Formula & Case & Functional & Remark & ²⁷Al isotropic hyperfine coupling constant [MHz] & Axial hyperfine coupling constant b of ²⁷Al with A∥ = a + 2b [MHz] \\
\hline
corundum (aluminum oxide) & nitrogen–carbon defect pair (NO–CO), charge +2, spin 1/2, about C1 symmetry, nucleus: Al with 4 O at 1.78 to 2.06 Å, 1 N at 1.97 Å and 1 C at 2.14 Å, 2.14 Å from the atom with the most spin & r2SCAN on HSE06 geometries & the isotropic part lacks core polarization & -3.82 & 4.18 \\
2H-aluminum nitride & hydrogen–vacancy defect pair (H$_{i}$–V$_{Al}$), charge 0, spin 1, about Cs symmetry, nucleus: Al with 4 N at 1.87 to 1.89 Å, 1.87 Å from the atom with the most spin, mean of 2 alike, the lower in isotropic coupling's size of 2 such & DD-PBE0 on HSE06 geometries & the isotropic part lacks core polarization & -13.3 & 0.44 \\